compound; symmetry; functional; remark; net spin moment [μB per atom]
Li2FeMoO4 (lithium iron molybdenum oxide); I-4m2, no. 119; r²SCAN+U; -; 0.0
As2O6Sr; P-31m, no. 162; r²SCAN+rVV10; -; 0.0
CuCo3O4 (copper cobalt oxide); R-3m, no. 166; r²SCAN+U; -; 0.0
yttrium zirconate; Cm, no. 8; DFT-r2SCAN; -; 0.0
boron subphosphide; Cmce, no. 64; DFT-r2SCAN; -; 0.0
Cd2InNa5O10Zr2; C2, no. 5; DFT-HSE06; -; 0.0
Na2LiMnH6 (sodium lithium manganese hydride); Fm-3m, no. 225; DFT-r2SCAN; -; 0.0
GaMo2O6 (gallium molybdenum oxide); P4_2/mnm, no. 136; DFT-r2SCAN; -; 0.0
BiTaO5 (bismuth tantalum oxide); Cc, no. 9; DFT-r2SCAN; -; 0.0
sulfur; R-3, no. 148; rev-vdW-DF2; -; 0.0
MnO5RhSe; P2_1/c, no. 14; r²SCAN+U+rVV10; the magnetic order is undecided; 0.5
Ba2GaSe3 (barium gallium selenide); P-1, no. 2; DFT-r2SCAN; -; 0.0
intermetallic VPd4Cu3; Im-3m, no. 229; DFT-r2SCAN; -; 0.0
Cr2Sn2S5 (chromium tin sulfide); P1, no. 1; r²SCAN+rVV10; the magnetic order is undecided; 0.7
AuCAs; P2/m; r²SCAN+rVV10; -; 0.0
RuWO6 (ruthenium tungsten oxide); C2/m, no. 12; r²SCAN+rVV10; -; 0.0
monoclinic Mo9O26; P2/c, no. 13; r²SCAN+U; the magnetic order is undecided; 0.0
Mn2WO7 (manganese tungsten oxide); P2_1/c, no. 14; r²SCAN+U+rVV10; -; 0.0
SmCoGe (samarium cobalt germanide); P4/nmm, no. 129; DFT-r2SCAN; 4f moments left out; 0.0
intermetallic AgGaSn2Bi4; I-42m, no. 121; r²SCAN+rVV10; -; 0.0
Ga2RuOS2; Pc; r²SCAN+rVV10; -; 0.0
Sr2LaGaS5; P21/c; DFT-r2SCAN; -; 0.0
ScCoPdIn; F-43m; DFT-r2SCAN; -; 0.0
F2INa15O18Sn4; P2, no. 3; r²SCAN+rVV10; -; 0.0
gallium oxide; C2/c, no. 15; r²SCAN+U; -; 0.0
intermetallic Y4AgGa3; P-1, no. 2; DFT-r2SCAN; the magnetic order is undecided; 0.1
Nb2Se5 (niobium selenide); C2/m, no. 12; r²SCAN+rVV10; the magnetic order is undecided; 0.0
B3S6Sc; P2/m, no. 10; r²SCAN+rVV10; -; 0.0
bismuth oxide; P3_121, no. 152; DFT-r2SCAN; -; 0.0
RbKAg4Te3 (rubidium potassium silver telluride); C2/m, no. 12; r²SCAN+rVV10; -; 0.0
Eu3Dy2Si3 (europium dysprosium silicide); P4/mbm, no. 127; DFT-r2SCAN; "4f moments left out; the magnetic order is undecided"; 1.9
Ba2Sb (barium antimonide); I4/mmm, no. 139; r²SCAN+rVV10; the magnetic order is undecided; 0.0